Simulation summary

LiNb<sub>14</sub>O<sub>15</sub> (space group Pmmm, No. 47) / r2SCAN meta-GGA / net magnetic moment: 0.00 μB/atom
La<sub>4</sub>Bi<sub>2</sub>O (space group I4/mmm, No. 139) / r2SCAN+rVV10 / net magnetic moment: 0.00 μB/atom
Re<sub>3</sub>TcC<sub>2</sub> (space group P-3m1, No. 164) / r2SCAN meta-GGA / net magnetic moment: 0.00 μB/atom
BeZnGa<sub>2</sub>As<sub>2</sub>Te<sub>2</sub> (space group P222<sub>1</sub>, No. 17) / r2SCAN meta-GGA / net magnetic moment: 0.00 μB/atom